Simulation summary

| Formula | Symmetry | Case | Theory | Remark | Result |
|---|---|---|---|---|---|
| yttrium scandium nitride (YSc4N5) | I4/m, tetragonal | - | HSE06 hybrid DFT | - | theoretical smallest direct gap 1.693 eV |
| Ca-Zr-Ir compound CaZrIr2 | P4/mmm, tetragonal | (110) surface plane, 11.4 Å film | HSE06 hybrid DFT | - | density of states within about 0.2 eV of the Fermi level 0.604 states/eV per atom |
| Mg-Sc-Rh compound MgScRh4 | F-43m, cubic | - | v2-sregTM | - | density of states within about 0.4 eV of the Fermi level 0.832 states/eV per atom |
| Mo-Zn compound MoZn3 | Pm-3m, cubic | (111) surface plane, 8.8 Å film | MS1 | doubtful: it includes the strain energy of another functional's geometry | surface energy 2.02 J/m2 |
| TlGeI3 | Pnma | (010) surface, 8.6 Å film | sX-LDA | - | theoretical band gap 2.72 eV |
| strontium mercury oxide (SrHgO2) | - | (11-20) thin film, about 12 Å thick | optB88-vdW | - | electron affinity 2.14 eV |
| strontium aluminum niobate | Fm-3m, cubic | Rh dopant on an Al site, 1 in 4 | vdW-DF3-opt1 | - | substitution energy 6.19 eV |
| TiV2NbO8 | Pm | - | HSE06 hybrid DFT | - | largest spin moment on one atom 1.657 μB |
| rubidium chromium hydride (Rb2CrH5) | P4/mmm, tetragonal | Co dopant on a Cr site, 1 in 4 | vdW-DF2 | not the ground state | substitution energy 0.13 eV |
| Ag3Zn4Al4 | P-1 | - | PET-OMAD-S (machine-learned potential) | - | lowest optical phonon at the zone centre (negative if imaginary) 74.80 cm⁻¹ |
| A15 niobium-tin | - | Ti dopant on a Nb site, 1 in 24 | HSE06 hybrid DFT | doubtful: the cells may differ in a second way, such as a distortion that only some of them made, so their differences needn't come from the stated change | density of states within about 0.4 eV of the Fermi level 0.846 states/eV per atom |
| Y-Sc-Cu-Ga compound YScCu2Ga2 | P-3m1, trigonal | Ti dopant on a Sc site, 1 in 6 | r2SCAN meta-GGA | - | density of states within about 0.4 eV of the Fermi level 0.500 states/eV per atom |